Simulation summary

Calculations on aqueous [MoCl(OH)3(H2O)2]⁻ (octahedral, quartet) with ωB97M-V/SMD//B3LYP-D4 with no outer waters (remark: a structure keeps a stray imaginary mode) yield a Mo–Cl Wiberg bond index of 0.43, a minimum Mo–OH Wiberg bond order of 0.54, a WBI_max(Mo–OH) of 0.59 and a Wiberg bond index (WBI) of the Mo–water bond of 0.24. Calculations on aqueous [MoOCl(OH)3(H2O)]⁻ (distorted octahedral, doublet) with ωB97M-V/SMD//B3LYP-D4 with no outer waters yield a Mo–Cl Wiberg bond index of 0.51, a Mo–oxo bond order (Wiberg) of 1.81, a minimum Mo–OH Wiberg bond order of 0.65, a WBI_max(Mo–OH) of 0.69 and a Wiberg bond index (WBI) of the Mo–water bond of 0.11.